DFT results

Formula	Symmetry	Case	Functional	Remark	Result
diamond cubic elemental silicon	-	S_Si–Te_Si, total magnetic moment 1 μB for q = +1 and 0 μB for q = 0	DD-r²SCAN	depends on the cell's size	transition level ε(0/1+) measured from the VBM 1.02 eV; transition level ε(0/1+) measured down from the CBM 0.13 eV
cubic zinc monoselenide	-	point defect In_Zn, charge state +1	r²SCAN	such values missed their lab check, which had only other elements	ΔE_B(Se 3d) relative to the perfect crystal (initial state, mean of 4 atoms 2.6 Å from the defect centre) 0.69 eV; ΔE_B(Zn 2p) relative to the perfect crystal (initial state, mean of 12 atoms 4.1 Å from the defect centre) 0.39 eV
Ti2AlC	P6_3/mmc	MAX phase, [2-1-10] uniaxial tension, transverse stresses relaxed	r²SCAN	-	volumetric strain at a tensile strain of 15% 9.1 %; volumetric strain at a tensile strain of 17.5% 10.4 %; volumetric strain at a tensile strain of 20% 11.1 %; volumetric strain at a tensile strain of 21.2% 10.9 %; volumetric strain at a tensile strain of 22.5% 8.5 %
SiBCN (amorphous, 8 at% H, model formula Si28B24N54C8H10)	-	one Xe atom	rev-vdW-DF2 on r²SCAN+rVV10 geometries	not checked against measurements; the glass is a bond-switching model; in some cells counted from a lower form of the glass, or what the saddle joins is unconfirmed, or a structure isn't fully relaxed, or the barrier is only a lower bound for its path, or one of the path's saddles is unconfirmed, so the barrier may be too low	median E_a for diffusion (highest transition state on the easiest route through the glass vs. the most stable site, n = 5 cells) 3.52 eV